Calculated properties

Formula & Space group & Method & Result \\
\hline
TeS2 & P-3m1 & r2SCAN+rVV10 & avg. Bader charge (Te) 1.23 e; avg. Bader charge (S) -0.61 e \\
Rh2IrO6 & Pnnm, #58 & r2SCAN & wavelength of the dip in R(λ) 560 nm; R at the reflectance dip 26 % \\
Li2TlCrBr6 & R3, #146 & r2SCAN+U+rVV10 & nearest-neighbour Cr–Br distance 2.51 Å; nearest-neighbour Li–Br distance 2.66 Å; nearest-neighbour Tl–Br distance 3.11 Å \\
Sr2TiWO6 & P-1, #2 & r2SCAN+U & E_hull 45 meV per atom; theoretical density 6.73 g/cm^3 \\
C6H11O5N & P1, #1 & HSE06 & calculated band gap 6.6 eV \\
Cu2NiTi3S8 & R-3m, #166 & r2SCAN & avg. Bader charge (Cu) 0.63 e; avg. Bader charge (Ni) 0.86 e; avg. Bader charge (Ti) 1.85 e; avg. Bader charge (S) -0.96 e \\
YW3B4 & Pmm2, #25 & r2SCAN & plasma frequency ωp 3.11 eV; root-mean-square Fermi velocity 3.66 ×10⁵ m/s; λ × ρ0 20.7 ×10⁻¹⁶ Ω m²; min. plasma freq. 2.58 eV; largest principal plasma frequency 3.56 eV; resistivity × MFP along the best axis 15.7 ×10⁻¹⁶ Ω m² \\
Ca6Fe7V3O24 & I-43d, #220 & r2SCAN+U & V atomic magnetic moment μ(V) 0.05 Bohr magnetons \\
La2Pd3InSn4 & P-4m2, #115 & r2SCAN & magnitude of the In quadrupole coupling constant 122 MHz; frequency of the uppermost In NQR line 20.3 MHz \\
Ca6In5Ga & Cmmm, #65 & r2SCAN & wavelength of the dip in R(λ) 500 nm; R at the reflectance dip 48 % \\
Ca2Ru2Ga & Immm, #71 & r2SCAN & E_form -0.2 eV/atom \\
Cs2HfI5Cl & I4mm, #107 & r2SCAN+rVV10 shifted to the HSE06 gap & long-wavelength refractive index 2.02; electronic dielectric constant 4.09; optical constant n at 589 nm 2.13; optical birefringence (λ → ∞) 0.054; Δn(589 nm) 0.072; V-number 11 \\